Simulation summary

We ran MACE-MPA-0 (machine-learned potential) on Ta₄VMn₅ (No. 123) and found that its heat of formation is -0.28 eV atom⁻¹. We ran r²SCAN on Mn₂Fe₂Al₇ (No. 12) and found that its heat of formation is -0.23 eV atom⁻¹.